DFT results

Crystal  Symmetry  Case  Method  Result
tetragonal Lu4ZrAg5  P4/mmm  -  HSE12s  electronic density of states near the Fermi level (within about 0.2 eV) 0.658 states/eV per atom
AlB2-type TaB2  -  +3.6% [11-20] uniaxial strain, lateral dimensions fixed  MS2  electronic density of states near the Fermi level (within about 0.2 eV) 0.341 states/eV per atom; mean magnitude of the group velocity on the Fermi surface 8.594 10⁵ m/s; strain energy 21.73 meV/atom; σ (uniaxial, tension positive) 20.19 GPa
tetragonal Fe2NiSn  P4/mmm  -  GGA-PBEsol  electronic density of states near the Fermi level (within about 0.2 eV) 0.721 states/eV per atom; mean magnitude of the group velocity on the Fermi surface 2.712 10⁵ m/s; spin polarisation in the vicinity of the Fermi level -29.88 %; Hill shear modulus 49.96 GPa; VRH Young's modulus 136.3 GPa; elastic constant C11 213.8 GPa
rhombohedral YCo2NiGa4  R-3m  -  GGA-PBEsol  electronic density of states near the Fermi level (within about 0.2 eV) 0.573 states/eV per atom; Hill shear modulus 54.40 GPa; VRH Young's modulus 142.3 GPa; elastic constant C11 245.7 GPa; elastic constant C12 101.7 GPa; elastic constant C13 70.09 GPa
tetragonal ThCuPO  P4/nmm  (110)-plane biaxial strain: +2%  r2SCAN meta-GGA  electronic density of states near the Fermi level (within about 0.2 eV) 0.034 states/eV per atom; strain energy 8.817 meV/atom; average in-plane stress (σ_xx + σ_yy)/2 (tensile > 0) 4.566 GPa
orthorhombic CuCo5  Cmmm  (100)-plane biaxial strain: +2.25%  r2SCAN meta-GGA  electronic density of states near the Fermi level (within about 0.2 eV) 0.701 states/eV per atom; spin polarisation in the vicinity of the Fermi level -62.45 %; largest local spin magnetic moment μ_spin 1.998 μB; strain energy 7.906 meV/atom; average in-plane stress (σ_xx + σ_yy)/2 (tensile > 0) 4.733 GPa
rock-salt HgO  Fm-3m  at a pressure of 12 GPa  HSE06 hybrid DFT  electronic density of states near the Fermi level (within about 0.2 eV) 0.238 states/eV per atom; mean magnitude of the group velocity on the Fermi surface 3.481 10⁵ m/s
Hf2S2SeTe  Cm  at 2 GPa  DFT-LDA  electronic density of states near the Fermi level (within about 0.2 eV) 0.100 states/eV per atom